Simulation summary

crystal	symmetry	system	method	specific surface energy [J m⁻²]
NiFe	R-3m, no. 166	(11-20) slab, 6.3 Å slab	PBE	2.2
CoLuTeSe	P3m1, no. 156	(11-20) slab, 3.7 Å slab	PET-OMat-S (machine-learned potential)	0.3